Computed values

crystal  space group  system  method  result
olivine-type Mg2SiS4  -  electrons as charge carriers  r2SCAN + spin-orbit coupling  peak τ-scaled power factor σS²/τ at room temperature under the constraint abs(S) ≥ 100 μV K⁻¹ 3.4 ×10¹⁰ W/(m K² s); peak τ-scaled power factor σS²/τ at 600 K under the constraint abs(S) ≥ 100 μV K⁻¹ 14 ×10¹⁰ W/(m K² s)
SrBr2  P4/n, no. 85  -  r2SCAN+rVV10  centroid of the Sr-projected phonon DOS 103 cm⁻¹; centroid of the Br-projected phonon DOS 96 cm⁻¹